Calculated properties

Crystal; Space group; System; Theory; Ratio of the best axis's peak power factor with electrons at 900 K by AMSET to the worst axis's at that doping; Peak figure of merit with electrons at 900 K for an assumed lattice; Electrons' deformation potential [eV]; Electronic permittivity, as AMSET was given it
B-V2O5; C2/c; temperature: 900, carriers: electrons, doping: 19; DFT-r2SCAN; 10.5; 0.53; 1.0; 8.1